Simulation summary

r²SCAN gives orthorhombic Cu8GeTeS5 (Pmn2_1, no. 31) a volume of 16.8 Å³ per atom.